H2* → 2 H* on CH2CHCH2-precovered Ir(211) (1.8 CH2CHCH2/nm²), 1.09 nm² surface supercell by r²SCAN+rVV10//rev-vdW-DF2 (remark: not checked against measurements; it may split as it lands) -> reaction energy with each species adsorbed separately -1.65 eV
elementary step H2O* → OH* + H* on CH3-covered Ru(0001) with 6.9 preadsorbed CH3 per nm², 1.02 nm² surface supercell by optB88-vdW//rev-vdW-DF2 (remark: not checked against measurements) -> reaction energy with each species adsorbed separately -0.27 eV
non-crystalline SiCN hydrogenated to 21 at.% H (cell formula Si46N32C26H28), reaction Si-N + H2 → Si-H + H-N of one molecule with one Si-N bond, one typical site, r(Si–N) = 1.81 Å, CN of attacked Si = 3 N + 1 C, CN of leaving N = 3 Si, θ(Si–N–Si) = 113°, 121° from the reacting bond by r²SCAN on r²SCAN+rVV10 geometries (remark: the same calculation in r2SCAN+rVV10 missed its lab check on reaction energies; the glass is a bond-switching model; other bonds change too; this glass's gap and easiest reactions may be those of defects) -> energy of reaction from the separated gas molecule and glass, negative when energetically favored 1.11 eV
step SiH4* + Br* -> SiH3* + HBr* on Si-terminated tetragonal MoSi2(112) at 6.5 Br per nm² precoverage, 1.24 nm² surface supercell by optB88-vdW//rev-vdW-DF2 (remark: not checked against measurements; the surface itself rearranges; the layer rearranges into a higher form than its reference, and a lower one may exist; the layer has a lower arrangement that the search missed) -> reaction energy with each species adsorbed separately 1.07 eV